rev-vdW-DF2 gives HCOOH adsorbed on Mo(110) precovered with 8.9 Cl per nm² (1.12 nm² cell) a longest O-C bond length within the adsorbate of 1.35 Å, a C-H bond length within the adsorbate of 1.11 Å and a O-H bond length within the adsorbate of 0.99 Å.
rev-vdW-DF2 predicts that BH$_{2}$OC(CH$_{3}$)(CHC(CH$_{3}$)(O)) on the (0001) surface of ruthenium has a longest O-C bond length within the adsorbate of 1.51 Å and a longest C-C bond length within the adsorbate of 1.51 Å.